DFT results

According to DD-r2SCAN, the Mg–N complex (Mg_{Hf}–N_{O}) in HfZrO₄ (HZO) (Pc, no. 7) (atomically ordered alloy, global-minimum geometry for each charge state q) (remark: not checked against measurements) has a (3+/2+) thermodynamic transition level above the valence band edge of 1.51 eV, a ∂(ε(+3/+2) − E_VBM)/∂P of -22 meV/GPa and a rate of change with pressure of EC − ET for the (+3/+2) level of 35 meV/GPa. At the r2SCAN+rVV10 level, Ba-doped, O-deficient tetragonal HfO₂ (P42/nmc) with Ba on 3.12% of cation sites and compensating vacancies on 1.56% of O sites (in-plane lattice fixed to the polar phase's (111) plane at -3% biaxial strain, most stable orientation of this phase, one Hf₃₁BaO₆₃ special quasirandom structure) (remark: this method missed its lab check; the tetragonal cell is distorted, and is tetragonal only on average) shows an orientationally averaged static dielectric constant, clamped cell of 25.1, a clamped out-of-plane static dielectric constant, with the fourfold axis tilted about 55° from the normal of 29.1, a minimum principal static dielectric constant (clamped, constant strain) of 19.6, a median principal value of the static relative permittivity tensor, constant strain of 26.1 and a highest principal static relative permittivity at constant strain of 29.6. According to rev-vdW-DF2, gaseous Zr(C5H4SiMe3)(C7H7) (C5H4SiMe3 has SMILES C[Si](C)(C)c1cc[cH-]c1, C7H7 has SMILES C1=CC=C[CH-]C=C1) (from the crystal with space group P21/c, 4 formula units per primitive cell) has a dipole moment of 1.92 D, a lowest harmonic frequency ω_min of 17 cm^-1 and a mean bond length ⟨d(Zr–C)⟩ of 2.412 angstrom. At the r2SCAN level, an O atom (bonded to 3 In and 1 Zn; 3.18 Å from the defect) at an O vacancy (charge 0; the missing O was bonded to 3 In and 1 Zn; nearest metals In at 1.7 Å, In at 1.8 Å, In at 2.7 Å, Zn at 2.7 Å and In at 3.6 Å) in amorphous multicomponent oxide with In, Ga and Zn cations in a mole ratio of 5:1:3 (remark: not checked against measurements; a learned potential made the glass; with the core hole its sign may differ) shows an O 1s XPS binding energy shift (initial-state approximation) referenced to the mean of all O sites in the defect-free film of 0.25 eV and an initial-state ΔBE(O 1s) vs. the same atom without the defect of -0.17 eV. According to RPBE at r2SCAN's lattice, the C–vacancy complex (C_{Si}–V_{Si}) in 4H-silicon carbide (P6₃mc, no. 186) (4H polytype, charge -1, Cs symmetry, local vibrational mode: the highest of 3, mostly of atoms other than the defect's C, in a phonon gap) (remark: its lab check passed, but had no case like this; the ground state's spin is unsure) has a mode frequency (harmonic) of 707 cm^-1. According to r2SCAN+rVV10//rev-vdW-DF2, the reaction CH2N* → HCN* + H* on Ir(111) (remark: the same calculation in rev-vdW-DF2 missed its lab check; the saddle is mainly another motion than the bond's breaking) has a barrier height from the adsorbed reactant to the transition state of 1.05 eV. At the r2SCAN+rVV10 level, atomic N adsorbed on clean Ti(0001) (0.84/nm² coverage) (remark: the slab's magnetism is unchecked; the slab's magnetism is probably much exaggerated) shows a ΔΦ_ads of 0.12 eV and an unsigned net spin moment of the adsorbate by Hirshfeld population analysis of 0.04 μ_B. According to HSE06 ΔSCF on r2SCAN+rVV10 geometries, a C atom (in C12H29HfN3; bonded to H, N and C) of the adsorbed product of the step O-Hf(NEt2)3* + H → O-Hf(NEt2)2(NEtCHMe)* + H2 (earlier: Hf(NEt2)4 binds at O-H and loses NEt2 as HNEt2) on α-cristobalite SiO₂(101) surface with 4.9 single silanol groups per nm² (adsorption density 0.61 nm⁻²) (remark: its lab check passed, but had no case like this; the product may have lower forms; about the mean of a spin-split line) has a binding energy Eb of the carbon 1s level with respect to the vacuum level of the surface without adsorbates (calibrated to one measured line) of 289.95 eV. According to r2SCAN + T-matrix and Boltzmann transport, Al substituting for In (Al_{In}) in ZnInGaO₄ (indium gallium zinc oxide) (R3m, no. 160) (ordered host, 1×10²⁰ defects per cm³ in charge state 0) (remark: this method missed its lab check; the real, disordered material conducts heat much less well) has a mean phonon relaxation rate due to defect scattering at 0.5 THz of 0.013 ns⁻¹, a mean phonon relaxation rate due to defect scattering at 1 THz of 0.20 ns⁻¹, a mean phonon relaxation rate due to defect scattering at 1.5 THz of 1.0 ns⁻¹, a mean phonon relaxation rate due to defect scattering at 2 THz of 2.2 ns⁻¹, a mean phonon relaxation rate due to defect scattering at 3 THz of 20 ns⁻¹ and a mean phonon relaxation rate due to defect scattering at 4 THz of 36 ns⁻¹. According to rev-vdW-DF2//r2SCAN+rVV10, the reaction In(HCOO)* + 2 F* → In vacancy + InF2(HCOO)(g) at a top In atom (originally bonded to 3 O and 3 F) on fluorinated In₂O₃(111) surface of the bixbyite phase at a F coverage of 3.4 nm⁻² (1.78 nm^2 surface supercell) (remark: not checked against measurements; a state may be metastable) has an energy change on desorption of the etch product of 4.91 eV. At the r2SCAN+rVV10//rev-vdW-DF2 level, SiHCH₃* dissociation to CH₃* and SiH* on the silicon-terminated (021) surface of C49-phase TiSi₂ (a < c < b setting) (remark: not checked against measurements) shows an energy of reaction with all species adsorbed separately of -0.45 eV. According to r2SCAN+rVV10//rev-vdW-DF2, the reaction cyclo[CH2CH2CHCHCH]* → CpH* + H* on Al-terminated γ-TiAl(110) (remark: the same calculation in rev-vdW-DF2 missed its lab check; the slab's lower magnetic state isn't used) has a barrier height from the adsorbed reactant to the transition state of 0.90 eV. At the PBE0-D3(BJ) on r2SCAN+rVV10 geometries level, the reaction Al-O + NH3 → Al-NH2 + H-O of one molecule with one Al-O bond in amorphous HfAl2O5 (at one 1.79 Å bond picked as typical, with the attacked Al bonded to 4 O, and the leaving O to 1 Al and 2 Hf at angles of 120° and 128° to the bond) (remark: a learned potential made the glass; the attacked bond doesn't fully break) shows a computed zone-centre energy gap of the cell at the product geometry of 6.33 eV. According to LAK on r2SCAN geometries, an O atom (bonded to 1 In, 2 Ga and 1 Zn; 3.74 Å from the defect) at interstitial H (charge +1; as a hydroxyl; nearest metals Zn at 2.5 Å, Zn at 2.5 Å, Zn at 2.5 Å, Ga at 3.2 Å and Ga at 3.2 Å) in amorphous multicomponent oxide with In, Ga and Zn cations in a mole ratio of 1:2:1 (remark: such values missed their lab check; a learned potential made the glass) has a ¹⁷O NMR quadrupolar coupling parameter C_Q of 1.21 MHz. According to CCSD(T)//ωB97X-D3(BJ), the vapor-phase conversion of Co(CO)₃ into CoHI(CO)₃ via HI oxidative addition (remark: the same calculation in ωB97M-V missed its lab check on transition metals' reaction enthalpies; a large T1 diagnostic; the path may end in a higher isomer of the product) has a 298 K reaction enthalpy of -121.9 kJ/mol. According to r2SCAN with HSE06 band edges, B substituting for Si (B_{Si}) in β-silicon nitride (growth conditions chosen to minimise the dopant's formation energy, chemical potentials of -1.72 eV (B) and -1.6 eV (Si) referenced to the elements) (remark: not checked against measurements) has a formation energy at the VBM for charge state 0 of 3.13 eV, a formation energy at the VBM for charge state -1 of 4.17 eV and a formation energy (EF = Eg/2) of 1.28 eV. At the RPBE//rev-vdW-DF2 level, the surface dissociation step H₂(ad) → 2 H(ad) on ruthenium(0001) with a pre-existing hydrogen coverage of 7.9 atoms per nm² (cell cross-section 1.02 nm^2) shows a barrier height from the adsorbed reactant to the transition state of 0.15 eV, an activation barrier for the back reaction starting from separately adsorbed products of 0.77 eV, an Ea,app (from the gas-phase reactant) of -0.13 eV and a coverage-induced shift of the transition-state energy from its clean-surface value, both relative to the gas phase of 0.12 eV. At the r2SCAN level, an In atom (bonded to 6 O; 2.61 Å from the defect) at interstitial H (charge +1; as a hydroxyl; nearest metals Zn at 2.4 Å, In at 2.6 Å, Ga at 2.6 Å, In at 2.7 Å and In at 2.8 Å) in amorphous multicomponent oxide with In, Ga and Zn cations in a mole ratio of 10:1:1 (remark: not checked against measurements; a learned potential made the glass; without the cell's charged background, about 0.2 eV higher per unit of positive charge; with the core hole its sign may differ) shows an In 1s XPS binding energy shift (initial-state approximation) referenced to the mean of all In sites in the defect-free film of 0.34 eV and an initial-state ΔBE(In 1s) vs. the same atom without the defect of 0.16 eV. At the HSE06 on r2SCAN geometries level, an O atom (bonded to 2 In and 1 Zn; to 2 In and 2 Zn without the defect; 3.78 Å from the defect) at interstitial H (charge +1; as a hydroxyl; nearest metals Zn at 2.3 Å, Zn at 2.4 Å, Ga at 2.5 Å, In at 2.9 Å and In at 2.9 Å) in amorphous multicomponent oxide with In, Ga and Zn cations in a mole ratio of 2:1:3 (remark: such values missed their lab check; a learned potential made the glass) shows a ¹⁷O NMR quadrupolar coupling parameter C_Q of 3.70 MHz. At the r2SCAN+rVV10 level, one Ar atom in amorphous SiOCN with 11% H (modelled as Si40O40N18C10H14) (at one cell's lowest site, centred 2.91 Å from the nearest atom of the undisturbed glass, closest contact Ar to H 2.90 Å) (remark: not checked against measurements; the glass is a bond-switching model) shows an insertion energy (from the gas phase, negative when bound) of -0.28 eV and an E_sol(with ZPE) − E_sol(without ZPE) of 0.01 eV. At the rev-vdW-DF2 level, SiF₂* dissociation to SiF* + F* at the (321) surface of molybdenum shows a Si-F bond length in the transition state (breaking bond) of 2.21 angstrom, a modulus of the imaginary harmonic frequency of the transition structure on a rigid slab of 172 cm^-1, a net charge on the adsorbate at the saddle point (Bader partitioning) of -0.84 e and a ZPE(TS) − ZPE(reactant state) of -0.02 eV. At the CCSD(T)//ωB97X-D3(BJ) level, the gas-phase conversion of ScBr₃ to Sc(CH₃O)Br₂ via protonolysis by CH₃OH with release of HBr (remark: the same calculation in ωB97M-V missed its lab check on transition metals' reaction enthalpies) shows a 298 K reaction enthalpy of 7.5 kJ/mol. According to ωB97X-D3(BJ), gaseous BeI⁺ (singlet, cation of: beryllium monoiodide) has a charge on the Be atom from Hirshfeld population analysis (HPA) of 0.82 e and a charge on the I atom from Hirshfeld population analysis (HPA) of 0.18 e. At the r2SCAN+rVV10 level, the band of the Si-H stretch of SiH bonded to three Si (one mode per cell) at the reacting site after the step Si-H* + HfI4 → Si-HfI3* + HI on H-passivated Si(100)-2×1 surface made up of H–Si–Si–H dimers (supercell cross-section 1.2 nm²) (remark: the product may have lower forms) shows a harmonic normal-mode frequency of 2179 cm^-1, a fundamental frequency in the Morse oscillator model of 2100 cm^-1 and an ω_harm (D in place of H) of 1567 cm^-1. According to PBEsol on r2SCAN+rVV10 geometries, an unsupported w-GaN(0001) film (P6_3mc, 6 cation layers) (2×2 slab, positive and negative faces covered with OH⁻ and H⁺, respectively, at 3 per 35 Å² each) (remark: not checked against measurements) has a γ_surf (mean of both faces, relative to the crystal and free H2O at 0 K) of 0.20 J/m², an energy relative to bulk wurtzite (P63mc) and isolated H₂O at 0 K of 35.8 meV per cation and a reaction energy relative to the bare film per pair of charges added to the surfaces, with uptake of H₂O (negative if favorable) of -4.223 eV. At the r2SCAN+rVV10 level, the reaction O(surface) + F2(g) → 2 F(surface) + 1/2 O2(g) on restructured clean β-Ga₂O₃(010) after O-to-F exchange of 10.2 O nm⁻² at 2 F per O removed (1.37 nm^2 surface supercell) (remark: not checked against measurements; a rebuilt layer, which a real surface needn't reach) shows a mean energy of reaction for building up this coverage from zero of -4.85 eV. According to B2GP-PLYP-D3(BJ)//ωB97X-D3(BJ), NH₂⁻ formation from AlF(NH₂)₂ by gas-phase DEA with loss of neutral AlF(NH₂) (remark: not checked against measurements) has a thermochemical threshold at 0 K of 3.91 eV. According to PBEsol, a (110) superlattice of rock-salt MgO and BeO (1 and 1 cation planes in turn, stress-free, space group P21, pseudocubic axes a ≤ b) (remark: not checked against measurements; the rock-salt cell is probably only metastable) has an a-axis length of 4.231 angstrom, a unit-cell dimension b of 4.264 angstrom, a lattice parameter c of 4.071 angstrom, a V_cell/Z of 18.35 Å³ and a maximum angular distortion of the unit cell from 90° of 2.3 degrees. At the ωB97M-V//ωB97X-D3(BJ) level, the electron-induced heterolytic cleavage C₆F₁₄ → CF₃CF₂CF₂CF₂CF₂CF₂⁺ + F⁻ in the gas phase (parent molecule: perfluorohexane) (remark: not checked against measurements) shows a thermochemical threshold at 0 K of 10.79 eV. According to r2SCAN+rVV10, monolayer WS₂ supported by a polar CuBiP₂S₆ monolayer (commensurate 2×2/1×1 heterobilayer, strain applied to the polar layer, whose dipole points at WS₂ on its Cu side) (remark: not checked against measurements) has a valence band maximum relative to the vacuum above (at Γ in the supercell's folded zone) of -5.850 eV, a VBM weight on layer 1 from the bottom of 9 %, a VBM weight on layer 2 from the bottom of 91 %, a conduction band minimum relative to the vacuum above (at K in the supercell's folded zone) of -3.988 eV, a fraction of the CBM state localized on layer 1 from the bottom of 0.00 % and a fraction of the CBM state localized on layer 2 from the bottom of 100 %. At the B2GP-PLYP-D3(BJ)//ωB97X-D3(BJ) level, the gas-phase dissociation Ga(NMe2)3 → Ga(NMe2)2 + NMe2 (remark: not checked against measurements) shows a D_0 of 3.21 eV. At the r2SCAN+rVV10 level, an unsupported (110) nanosheet comprising 6 cationic layers of t-ZrO₂ (P42/nmc) (hkl for a 3.6 × 3.6 × 5.2 Å cell, 2×1 in-plane cell, bare, symmetry enforced) (remark: not checked against measurements; keeps its phase only while its symmetry is held; the k-mesh can miss a band edge) shows an electron affinity from the bulk CBM, averaged over both surfaces of 3.91 eV.